1. RaCd2Sb2 (P-3m1): PET-MAD-S 1.6 (machine-learned potential) E_f -0.59 eV/atom
2. zinc silicate-II, substitutional Be impurity at the Si site, site fraction 1/6: r²SCAN+rVV10 total spin magnetic moment of the cell 2 μ_B, largest on-site spin moment 0.354 μ_B